With HSE, we obtain for Ti6PdPt (Pm-3) (+0.75% biaxial strain in the (110) plane) a volume of 15.9 Å³ per atom.

With GGA-PBEsol, we obtain for BiNaSeTe (R3m, #160) (remark: doubtful) a hole mass (harmonic mean over directions) of 0.550 m_e.

Calculations on dehydroxylated pyrophyllite (Al2Si4O11) (P-1) (+1.5% uniaxial strain along [010], other dimensions held) with r2SCAN+D3(BJ) yield a mean distance to the nearest neighbour of 1.632 Å, a shortest distance from Si to its first shell of neighbours of 1.612 Å and a longest distance from Si to its first shell of neighbours of 1.635 Å.

Calculations on Hg6SeS5 (P1, #1) with MACE-MPA-0+D3(BJ) (machine-learned potential) yield an energy of formation of -0.21 eV per atom.